Relaxed structures from a DFT study of an N vacancy near the interface of SiO2 on the polar faces of Al0.25Ga0.75N

They can include metastable forms and reference structures, such as a clean host or a free molecule. Learned potentials proposed many of the starting structures, and made any amorphous part.

A periodic cell (Al20Ga59H6N74O73Si33, charge +3), relaxed in HSE06:
265
Lattice="11.4786 0 0 -0.4415 11.4701 0 0.8757 -0.6175 24.9292" pbc="T T T"
N 8.499 7.171 0.488
N 2.314 8.821 0.461
N 4.631 11.058 0.624
N 9.411 4.153 0.699
N 3.303 5.712 0.73
N 0.167 6.441 0.716
N 5.43 7.924 0.696
N 6.245 4.892 0.758
N 1.9 0.413 0.915
N 10.374 1.127 0.942
N 7.236 1.904 0.882
N 1.041 3.396 0.859
N 10.759 9.554 0.852
N 7.798 10.308 0.865
N 4.144 2.686 1.003
Ga 8.037 5.406 1.234
Ga 10.296 7.704 1.217
Ga 4.101 9.283 1.191
Al 1.059 10.05 1.246
Ga 6.817 0.079 1.322
Ga 3.759 0.839 1.311
Ga 11.158 4.7 1.33
Ga 1.925 7.026 1.256
Ga 7.228 8.501 1.293
Al 0.59 1.66 1.44
Ga 9.025 2.392 1.399
Ga 2.789 3.98 1.412
Al 5.027 6.17 1.37
Al 9.498 10.849 1.432
Ga 5.932 3.175 1.494
N 8.05 5.456 3.243
N 10.282 7.72 3.215
N 4.117 9.212 3.222
N 1.106 9.972 3.193
N 6.804 0.09 3.3
N 0.622 1.656 3.32
N 11.178 4.694 3.291
N 5.016 6.219 3.284
N 1.978 7.018 3.264
N 7.17 8.484 3.262
N 9.461 10.795 3.321
N 3.735 0.859 3.399
N 8.983 2.41 3.36
N 5.933 3.215 3.424
N 2.807 4.014 3.368
Ga 1.898 0.309 3.798
Ga 10.788 9.49 3.845
Ga 4.632 10.971 3.835
Ga 10.324 1.127 3.913
Ga 4.143 2.725 3.883
Ga 1.029 3.445 3.93
Ga 9.401 4.218 3.909
Al 6.342 4.993 3.901
Al 3.269 5.769 3.893
Ga 0.171 6.485 3.857
Ga 8.526 7.225 3.878
Al 5.441 7.981 3.852
Al 2.391 8.758 3.865
Ga 7.683 10.266 3.898
Ga 7.228 1.872 3.951
N 1.923 0.338 5.816
N 6.343 4.987 5.811
N 3.244 5.771 5.812
N 8.537 7.259 5.848
N 5.429 8.032 5.784
N 2.416 8.757 5.815
N 10.793 9.518 5.814
Ga 3.723 0.842 5.913
N 10.335 1.118 5.87
N 7.203 1.841 5.907
N 4.131 2.676 5.913
N 1.005 3.447 5.88
N 9.454 4.221 5.873
N 0.196 6.459 5.851
N 7.638 10.315 5.881
N 4.627 10.996 5.884
Ga 8.998 2.409 6.433
Ga 5.941 3.205 6.444
Ga 2.77 3.99 6.422
Al 11.193 4.709 6.44
Al 1.93 6.999 6.399
Ga 10.317 7.748 6.443
Al 4.15 9.243 6.43
Ga 1.065 10.027 6.439
Ga 9.451 10.784 6.425
Al 6.79 0.093 6.462
Ga 0.623 1.637 6.451
Ga 8.103 5.479 6.494
Ga 5.025 6.252 6.474
Ga 7.192 8.511 6.481
N 11.204 4.674 8.335
N 1.927 7.005 8.31
N 6.772 0.127 8.382
N 0.671 1.599 8.416
N 8.978 2.399 8.366
N 5.934 3.275 8.416
N 2.79 3.986 8.373
N 10.291 7.774 8.405
N 4.188 9.203 8.372
N 1.083 10.097 8.43
N 9.477 10.777 8.381
N 8.073 5.469 8.459
N 5.071 6.231 8.493
N 7.143 8.492 8.469
Ga 0.13 6.47 8.942
Ga 10.27 1.122 8.975
Ga 7.23 1.932 9.039
Al 4.233 3.12 9.01
Ga 9.438 4.181 9.007
Ga 3.253 5.783 9.027
Ga 2.38 8.764 8.964
Ga 7.736 10.264 9.011
Ga 1.029 3.414 9.057
Al 6.392 5.005 9.137
Ga 8.539 7.249 9.108
Ga 10.759 9.5 9.108
Al 5.46 7.952 9.165
Ga 4.869 10.752 9.18
Al 1.554 0.253 9.254
N 4.102 2.687 10.72
N 10.329 1.119 10.872
N 9.445 4.109 10.912
N 0.163 6.497 10.863
N 2.369 8.679 10.889
N 7.72 10.302 10.922
N 2.011 0.392 11.046
N 7.271 1.924 10.979
N 0.998 3.317 10.997
N 3.204 5.723 11.007
N 8.547 7.252 11.046
N 4.549 11.009 11.028
N 6.32 4.928 11.089
N 5.353 8.079 11.143
N 10.856 9.601 11.101
Al 1.872 6.947 11.243
Ga 11.19 4.691 11.535
Ga 6.857 0.132 11.557
Ga 3.841 1.011 11.555
Al 0.539 1.574 11.624
Al 9.05 2.385 11.557
Ga 5.849 3.084 11.602
Ga 9.456 10.844 11.61
Ga 2.739 3.906 11.651
Ga 8.178 5.413 11.666
Ga 7.235 8.543 11.698
Al 3.943 9.304 11.712
Ga 1.199 10.026 11.705
Ga 4.98 6.21 11.818
Ga 10.34 7.737 11.764
O 5.012 1.949 12.988
H 2.923 3.712 13.148
O 2.64 9.785 13.119
O 11.705 0.883 13.185
O 9.342 2.11 13.23
O 6.927 -0.074 13.307
O 11.401 5.166 13.257
H 10.562 7.873 13.278
O 8.722 5.228 13.355
O 7.51 8.916 13.456
O 4.966 6.01 13.619
O 9.065 11.027 13.719
Si 10.295 1.06 13.984
Si 7.476 10.396 14.07
Si 10.095 5.228 14.2
O 3.238 7.678 14.508
Si 5.159 2.254 14.636
O 6.354 3.373 14.716
Si 2.979 9.253 14.703
Si 4.095 6.344 14.945
O 4.384 9.994 14.891
O 3.689 2.718 15.098
O 10.165 3.968 15.188
O 2.953 5.214 15.195
O 10.081 6.54 15.166
O 5.545 0.978 15.514
O 10.623 1.438 15.502
O 6.882 10.47 15.573
O 1.136 3.212 15.686
Si 2.659 3.744 15.823
O 7.727 5.583 15.828
O 1.88 9.505 15.837
Si 5.326 10.891 15.864
Si 11.052 2.939 16.029
Si 7.089 4.075 16.019
O 4.975 6.598 16.309
Si 8.917 6.653 16.273
O 8.627 8.251 16.501
O 10.917 9.619 16.635
O 8.1 3.019 16.7
O 5.868 4.286 17.058
Si 0.949 9.363 17.189
Si 9.467 9.369 17.343
O 4.809 10.565 17.34
O 2.968 3.788 17.376
O 10.574 3.056 17.572
Si 5.544 5.767 17.632
O 8.615 10.726 17.602
O 9.421 6.142 17.719
O 1.07 7.907 17.921
Si 9.011 2.958 18.057
O 1.411 10.514 18.246
O 6.883 6.269 18.439
O 4.363 5.624 18.708
O 8.815 1.572 18.829
Si 3.111 4.593 18.752
O 9.869 8.897 18.84
Si 8.453 0.013 18.926
Si 8.382 5.761 18.903
Si 4.902 10.989 18.906
O 8.512 4.148 19.046
O 1.804 5.512 18.984
O 6.884 -0.139 19.12
O 4.49 0.878 19.145
Si 1.361 7.036 19.286
Si 1.665 -0.393 19.772
O 3.384 3.409 19.799
O 4.422 9.706 19.787
O 2.093 1.151 19.977
O 2.582 7.778 20.038
Si 3.57 1.836 20.091
Si 9.931 9.829 20.175
O 8.643 10.781 20.242
O 11.173 10.849 20.195
O 8.867 6.479 20.261
O 11.544 6.874 20.264
Si 3.244 9.083 20.713
O 2.119 10.237 20.82
Si 10.146 7.112 21.028
O 9.992 8.701 21.312
O 4.304 1.889 21.532
O 5.801 -0.226 22.091
O 3.635 8.666 22.245
O 10.075 6.449 22.542
Si 5.238 1.175 22.607
O 5.365 4.213 23.228
O 6.135 8.643 23.195
O 11.484 4.278 23.304
O 1.561 7.311 23.273
O 10.203 1.912 23.408
O 6.418 1.95 23.415
O 8.788 4.11 23.415
O 2.762 4.692 23.369
O 7.391 6.248 23.404
Ga 6.033 10.384 23.503
O 8.213 -0.563 23.628
O 1.564 0.873 23.568
O 4.67 6.621 23.563
O 8.718 8.319 23.593
Si 2.716 8.366 23.554
Ga 7.024 3.725 23.711
Ga 1.201 5.568 23.669
Si 8.951 6.731 23.666
O 2.027 9.85 23.747
O 10.348 10.332 23.652
O 4.153 0.638 23.779
Si 10.217 3.459 23.802
Si 4.212 5.08 23.846
Si 6.151 7.231 23.842
Ga 11.285 0.581 23.87
Si 8.876 9.841 24.017
Si 2.74 -0.062 24.069
H 8.075 1.265 24.786
H 1.944 2.764 24.763
H 11.571 9.038 24.761
H 5.127 2.089 24.915

A periodic cell (Al20Ga59H6N74O73Si33, charge +2, net moment 1 μB), relaxed in HSE06:
265
Lattice="11.4786 0 0 -0.4415 11.4701 0 0.8757 -0.6175 24.9292" pbc="T T T"
N 8.5 7.175 0.495
N 2.311 8.831 0.465
N 4.631 11.062 0.615
N 9.41 4.156 0.704
N 3.302 5.715 0.739
N 0.168 6.444 0.722
N 5.429 7.93 0.704
N 6.245 4.892 0.765
N 1.895 0.414 0.902
N 10.377 1.132 0.95
N 7.232 1.905 0.891
N 1.042 3.396 0.869
N 10.762 9.56 0.86
N 7.793 10.315 0.869
N 4.143 2.692 0.986
Ga 8.036 5.409 1.247
Ga 10.298 7.71 1.228
Ga 4.101 9.294 1.208
Ga 6.808 0.081 1.344
Ga 3.757 0.845 1.314
Ga 11.159 4.701 1.341
Ga 1.927 7.031 1.268
Ga 7.228 8.507 1.306
Al 1.061 10.059 1.27
Ga 9.021 2.394 1.41
Ga 2.794 3.978 1.427
Al 5.027 6.174 1.381
Al 9.495 10.853 1.44
Al 0.596 1.657 1.456
Ga 5.923 3.174 1.509
N 8.047 5.456 3.25
N 10.283 7.723 3.22
N 4.118 9.226 3.232
N 1.11 9.982 3.208
N 6.791 0.091 3.315
N 3.736 0.86 3.334
N 0.632 1.652 3.332
N 11.178 4.696 3.296
N 5.016 6.224 3.291
N 1.98 7.019 3.268
N 7.17 8.488 3.269
N 9.455 10.797 3.323
N 8.982 2.411 3.365
N 5.923 3.211 3.436
N 2.816 4.006 3.377
Ga 1.936 0.322 3.833
Ga 10.327 1.127 3.92
Ga 4.135 2.683 3.916
Ga 1.033 3.447 3.937
Ga 9.4 4.218 3.92
Al 6.336 4.99 3.914
Al 3.272 5.763 3.903
Ga 0.172 6.489 3.867
Ga 8.525 7.227 3.889
Al 5.438 7.991 3.864
Al 2.395 8.761 3.877
Ga 10.788 9.498 3.852
Ga 7.675 10.272 3.912
Ga 4.601 11.003 3.875
Ga 7.225 1.873 3.966
N 1.936 0.343 5.833
N 6.34 4.987 5.819
N 3.247 5.769 5.816
N 5.428 8.038 5.79
N 2.421 8.752 5.819
N 10.788 9.52 5.812
N 10.332 1.119 5.868
N 7.202 1.841 5.917
N 4.128 2.666 5.922
N 1.005 3.455 5.879
N 9.453 4.222 5.878
N 0.198 6.463 5.855
N 8.538 7.258 5.853
N 7.634 10.319 5.889
N 4.615 11.009 5.901
Ga 3.715 0.843 6.206
Ga 8.999 2.407 6.446
Ga 2.772 3.989 6.436
Al 11.192 4.713 6.446
Al 1.935 6.995 6.41
Ga 1.063 10.022 6.439
Ga 9.448 10.787 6.438
Al 6.787 0.095 6.487
Ga 0.619 1.643 6.451
Ga 5.936 3.205 6.462
Ga 8.1 5.479 6.507
Ga 5.026 6.257 6.489
Ga 10.317 7.752 6.454
Ga 7.192 8.513 6.492
Al 4.152 9.249 6.452
N 11.199 4.683 8.337
N 1.943 6.987 8.318
N 6.734 0.109 8.4
N 0.656 1.623 8.401
N 8.983 2.39 8.373
N 5.913 3.259 8.426
N 2.804 3.965 8.38
N 10.295 7.783 8.41
N 4.205 9.254 8.387
N 1.081 10.064 8.411
N 9.466 10.778 8.385
N 8.062 5.461 8.465
N 5.075 6.25 8.497
N 7.15 8.49 8.467
Ga 0.134 6.477 8.944
Ga 2.4 8.758 8.945
Ga 10.299 1.112 8.982
Ga 7.227 1.918 9.031
Al 4.192 2.946 8.972
Ga 9.433 4.176 9.011
Ga 3.277 5.748 9.033
Ga 7.708 10.273 9.008
Ga 1.827 0.329 9.146
Ga 1.032 3.423 9.051
Al 6.366 4.992 9.14
Ga 8.54 7.248 9.108
Ga 10.775 9.528 9.106
Al 4.749 10.864 9.11
Al 5.457 7.987 9.163
N 4.107 2.706 10.741
N 10.325 1.123 10.877
N 9.448 4.109 10.917
N 0.17 6.497 10.865
N 2.376 8.685 10.872
N 7.726 10.296 10.918
N 7.271 1.92 10.974
N 1.004 3.318 10.989
N 3.213 5.726 11.011
N 8.554 7.249 11.046
N 4.548 11.017 10.957
N 2.029 0.4 11.085
N 6.325 4.933 11.094
N 5.36 8.082 11.144
N 10.858 9.597 11.099
Al 1.883 6.953 11.219
Ga 6.84 0.117 11.519
Ga 11.199 4.688 11.53
Ga 3.857 1.01 11.553
Al 0.549 1.564 11.601
Al 9.046 2.381 11.553
Ga 5.849 3.088 11.586
Ga 2.75 3.903 11.646
Ga 9.459 10.844 11.589
Ga 8.18 5.413 11.663
Ga 7.241 8.542 11.691
Al 3.957 9.326 11.673
Ga 1.205 10.035 11.664
Ga 4.984 6.217 11.814
Ga 10.348 7.742 11.757
O 5.03 1.951 12.996
O 2.67 9.769 13.11
O 11.7 0.917 13.183
O 9.319 2.124 13.235
H 2.891 3.735 13.154
O 6.901 -0.108 13.275
O 11.394 5.157 13.257
H 10.564 7.862 13.273
O 8.712 5.235 13.362
O 7.531 8.909 13.453
O 4.97 6.022 13.623
O 9.059 11.041 13.709
Si 10.286 1.075 13.97
Si 7.478 10.396 14.045
Si 10.09 5.23 14.195
O 3.237 7.673 14.549
Si 5.169 2.251 14.634
O 6.358 3.377 14.734
Si 2.988 9.254 14.693
O 4.39 9.992 14.912
Si 4.105 6.343 14.951
O 3.698 2.707 15.11
O 10.164 3.978 15.198
O 2.967 5.208 15.208
O 10.08 6.54 15.169
O 5.56 0.98 15.521
O 10.614 1.443 15.496
O 6.898 10.477 15.556
O 1.139 3.211 15.685
Si 2.666 3.736 15.821
O 7.729 5.578 15.847
O 1.876 9.515 15.822
Si 5.345 10.892 15.861
Si 11.054 2.939 16.021
Si 7.095 4.068 16.031
O 4.991 6.587 16.317
Si 8.921 6.651 16.277
O 8.625 8.248 16.51
O 10.914 9.624 16.64
O 8.109 3.013 16.711
O 5.882 4.275 17.084
Si 0.954 9.368 17.176
Si 9.465 9.369 17.347
O 4.851 10.565 17.347
O 2.967 3.78 17.378
O 10.587 3.052 17.572
Si 5.554 5.76 17.641
O 8.608 10.722 17.614
O 9.429 6.145 17.725
O 1.073 7.913 17.917
Si 9.027 2.956 18.061
O 1.419 10.517 18.236
O 6.889 6.264 18.456
Si 3.113 4.591 18.748
O 4.366 5.62 18.712
O 8.834 1.571 18.839
O 9.869 8.895 18.844
Si 8.46 0.016 18.94
Si 8.392 5.759 18.909
Si 4.916 10.991 18.91
O 1.807 5.515 18.978
O 4.491 0.875 19.134
O 8.53 4.147 19.052
O 6.891 -0.121 19.151
Si 1.366 7.04 19.281
Si 1.675 -0.394 19.763
O 3.384 3.409 19.8
O 4.432 9.706 19.789
O 2.099 1.151 19.973
O 2.59 7.78 20.029
Si 3.577 1.835 20.085
Si 9.94 9.828 20.177
O 11.182 10.847 20.187
O 8.878 6.478 20.267
O 11.552 6.876 20.265
O 8.655 10.781 20.253
Si 3.253 9.082 20.714
O 2.128 10.236 20.81
Si 10.156 7.112 21.036
O 10.008 8.702 21.315
O 4.321 1.887 21.518
O 5.801 -0.236 22.099
O 3.636 8.656 22.244
O 10.077 6.453 22.549
Si 5.244 1.17 22.604
O 5.365 4.21 23.241
O 6.14 8.643 23.195
O 11.483 4.285 23.309
O 1.562 7.314 23.276
O 6.427 1.95 23.401
O 10.208 1.917 23.41
O 8.787 4.109 23.417
O 2.764 4.697 23.373
O 7.395 6.254 23.413
Ga 6.033 10.385 23.521
O 8.216 -0.56 23.618
O 1.561 0.876 23.554
O 4.675 6.62 23.57
O 8.727 8.326 23.594
Si 2.714 8.373 23.558
Ga 7.024 3.722 23.725
Ga 1.203 5.571 23.683
Si 8.954 6.739 23.676
O 2.027 9.857 23.723
O 10.349 10.339 23.661
O 4.146 0.647 23.765
Si 10.217 3.463 23.811
Ga 11.288 0.587 23.884
Si 4.214 5.082 23.859
Si 6.153 7.236 23.852
Si 8.875 9.848 24.023
Si 2.735 -0.058 24.063
H 8.069 1.262 24.796
H 1.946 2.761 24.774
H 11.579 9.045 24.77
H 5.124 2.107 24.901

A periodic cell (Al20Ga59H6N74O73Si33, charge +2, net moment 1 μB), relaxed in HSE06:
265
Lattice="11.4786 0 0 -0.4415 11.4701 0 0.8757 -0.6175 24.9292" pbc="T T T"
N 8.505 7.174 0.492
N 2.316 8.829 0.463
N 4.636 11.061 0.612
N 9.416 4.155 0.702
N 3.306 5.714 0.736
N 0.173 6.443 0.72
N 5.433 7.929 0.7
N 6.25 4.892 0.761
N 1.9 0.414 0.899
N 10.383 1.131 0.947
N 7.238 1.905 0.887
N 1.047 3.394 0.867
N 10.767 9.559 0.858
N 7.799 10.314 0.866
N 4.148 2.691 0.983
Ga 8.041 5.407 1.244
Ga 10.303 7.708 1.226
Ga 4.106 9.293 1.204
Ga 6.813 0.081 1.339
Ga 3.762 0.844 1.311
Ga 11.165 4.7 1.339
Ga 1.931 7.03 1.265
Ga 7.233 8.505 1.301
Al 1.066 10.058 1.267
Ga 9.028 2.393 1.407
Ga 2.799 3.976 1.426
Al 5.031 6.172 1.377
Al 9.502 10.852 1.438
Al 0.601 1.656 1.455
Ga 5.928 3.173 1.504
N 8.052 5.454 3.247
N 10.288 7.722 3.218
N 4.121 9.223 3.228
N 1.115 9.981 3.205
N 6.797 0.09 3.309
N 3.742 0.859 3.331
N 0.638 1.649 3.331
N 11.184 4.693 3.295
N 5.02 6.222 3.286
N 1.985 7.017 3.266
N 7.174 8.485 3.263
N 9.462 10.796 3.321
N 8.989 2.409 3.362
N 5.927 3.21 3.43
N 2.82 4.004 3.376
Ga 1.943 0.32 3.834
Ga 10.335 1.125 3.92
Ga 4.14 2.682 3.913
Ga 1.038 3.443 3.938
Ga 9.405 4.217 3.917
Al 6.34 4.988 3.91
Al 3.276 5.762 3.901
Ga 0.176 6.486 3.865
Ga 8.529 7.226 3.886
Al 5.442 7.988 3.858
Al 2.397 8.759 3.873
Ga 10.794 9.497 3.852
Ga 7.681 10.27 3.905
Ga 4.608 11.001 3.869
Ga 7.231 1.874 3.958
N 1.946 0.341 5.835
N 6.345 4.986 5.815
N 3.25 5.767 5.814
N 8.541 7.258 5.85
N 5.432 8.034 5.782
N 2.419 8.751 5.816
N 10.795 9.519 5.814
N 10.34 1.117 5.87
N 7.21 1.843 5.907
N 4.135 2.664 5.919
N 1.01 3.448 5.882
N 9.457 4.221 5.875
N 0.2 6.459 5.853
N 7.641 10.316 5.88
N 4.624 11.004 5.892
Ga 3.727 0.839 6.204
Ga 9.005 2.407 6.442
Ga 2.778 3.986 6.434
Al 11.196 4.708 6.445
Al 1.937 6.992 6.407
Al 4.153 9.244 6.438
Ga 1.068 10.023 6.446
Ga 9.452 10.784 6.436
Al 6.796 0.096 6.471
Ga 0.627 1.637 6.46
Ga 5.943 3.205 6.459
Ga 8.103 5.478 6.504
Ga 5.029 6.255 6.487
Ga 10.32 7.749 6.452
Ga 7.194 8.513 6.488
N 11.205 4.674 8.336
N 1.938 6.985 8.315
N 6.769 0.126 8.38
N 0.681 1.591 8.417
N 8.992 2.393 8.369
N 5.919 3.262 8.423
N 2.807 3.961 8.377
N 10.295 7.779 8.408
N 4.187 9.221 8.366
N 1.082 10.093 8.425
N 9.465 10.775 8.383
N 8.065 5.462 8.463
N 5.076 6.249 8.494
N 7.148 8.492 8.464
Ga 0.133 6.47 8.942
Ga 2.387 8.759 8.943
Ga 10.299 1.11 8.975
Ga 7.236 1.927 9.03
Al 4.2 2.946 8.969
Ga 1.037 3.41 9.049
Ga 9.437 4.178 9.01
Ga 3.276 5.748 9.03
Ga 7.703 10.274 9.007
Al 6.368 4.994 9.138
Ga 8.537 7.25 9.105
Ga 10.772 9.523 9.103
Ga 4.704 10.909 9.09
Al 1.76 0.301 9.159
Al 5.454 7.989 9.161
N 4.103 2.707 10.737
N 10.321 1.121 10.871
N 9.447 4.11 10.915
N 0.167 6.495 10.863
N 2.372 8.684 10.87
N 7.718 10.3 10.918
N 2.017 0.394 11.022
N 7.27 1.924 10.972
N 1.002 3.316 10.987
N 3.21 5.726 11.008
N 8.549 7.252 11.044
N 4.544 11.023 11.01
N 6.323 4.934 11.091
N 5.355 8.084 11.142
N 10.853 9.595 11.095
Al 1.879 6.952 11.216
Ga 6.838 0.123 11.527
Ga 3.838 1.014 11.543
Ga 11.198 4.686 11.529
Al 0.548 1.559 11.586
Al 9.046 2.381 11.551
Ga 5.846 3.088 11.587
Ga 2.747 3.905 11.644
Ga 9.453 10.842 11.585
Ga 8.178 5.414 11.661
Ga 7.235 8.546 11.69
Al 3.95 9.321 11.678
Ga 1.199 10.038 11.658
Ga 4.982 6.218 11.811
Ga 10.343 7.741 11.755
O 5.027 1.963 12.996
O 2.651 9.777 13.106
O 11.714 0.904 13.169
O 9.339 2.124 13.23
H 2.887 3.734 13.151
O 6.927 -0.072 13.286
O 11.397 5.156 13.256
H 10.56 7.861 13.271
O 8.714 5.237 13.359
O 7.52 8.921 13.45
O 4.97 6.026 13.62
O 9.071 11.038 13.711
Si 10.302 1.07 13.964
Si 7.483 10.407 14.049
Si 10.092 5.23 14.193
O 3.245 7.685 14.54
Si 5.17 2.261 14.632
O 6.36 3.385 14.73
Si 2.983 9.264 14.688
Si 4.106 6.352 14.947
O 4.383 10.012 14.894
O 3.7 2.719 15.108
O 10.163 3.979 15.197
O 2.966 5.22 15.206
O 10.084 6.542 15.166
O 5.56 0.991 15.521
O 10.632 1.444 15.487
O 6.894 10.479 15.557
O 1.141 3.222 15.683
Si 2.668 3.748 15.818
O 7.732 5.584 15.844
O 1.879 9.519 15.824
Si 5.34 10.901 15.854
Si 11.058 2.942 16.017
Si 7.096 4.074 16.029
O 4.992 6.594 16.314
Si 8.924 6.655 16.274
O 8.629 8.253 16.505
O 10.918 9.626 16.637
O 8.109 3.017 16.707
O 5.883 4.282 17.081
Si 0.956 9.37 17.176
Si 9.469 9.373 17.343
O 4.84 10.566 17.337
O 2.969 3.789 17.376
O 10.588 3.05 17.567
Si 5.555 5.766 17.638
O 8.614 10.727 17.607
O 9.432 6.15 17.722
O 1.075 7.914 17.915
Si 9.027 2.958 18.056
O 1.419 10.519 18.238
O 6.892 6.27 18.453
Si 3.116 4.596 18.748
O 4.369 5.626 18.711
O 8.831 1.575 18.835
O 9.87 8.899 18.84
Si 8.46 0.018 18.933
Si 8.394 5.763 18.906
Si 4.914 10.992 18.901
O 8.532 4.151 19.048
O 1.809 5.518 18.981
O 6.891 -0.124 19.136
O 4.492 0.878 19.129
Si 1.367 7.043 19.28
Si 1.675 -0.392 19.765
O 3.387 3.411 19.796
O 4.431 9.709 19.783
O 2.101 1.153 19.972
O 2.591 7.783 20.028
Si 3.58 1.837 20.082
Si 9.94 9.831 20.174
O 8.653 10.785 20.246
O 11.183 10.85 20.188
O 8.878 6.48 20.264
O 11.553 6.881 20.262
Si 3.255 9.085 20.712
O 2.13 10.239 20.811
Si 10.157 7.115 21.033
O 10.005 8.705 21.312
O 4.326 1.888 21.514
O 5.806 -0.236 22.095
O 3.64 8.658 22.241
O 10.081 6.454 22.545
Si 5.248 1.17 22.601
O 5.369 4.21 23.238
O 6.144 8.642 23.19
O 11.487 4.285 23.306
O 1.567 7.313 23.274
O 6.432 1.95 23.397
O 10.213 1.916 23.409
O 8.793 4.11 23.415
O 2.768 4.696 23.371
O 7.399 6.252 23.41
O 1.566 0.876 23.55
Ga 6.038 10.383 23.517
O 8.22 -0.562 23.615
O 4.678 6.62 23.567
O 8.73 8.324 23.593
Si 2.718 8.372 23.555
Ga 7.029 3.722 23.721
Ga 1.208 5.57 23.681
Si 8.958 6.737 23.673
O 2.032 9.856 23.722
O 10.354 10.338 23.658
O 4.151 0.647 23.761
Si 10.222 3.462 23.809
Si 6.157 7.235 23.848
Ga 11.293 0.586 23.881
Si 4.218 5.081 23.856
Si 8.88 9.847 24.021
Si 2.74 -0.059 24.06
H 8.077 1.263 24.792
H 1.952 2.758 24.772
H 11.584 9.043 24.767
H 5.127 2.106 24.897
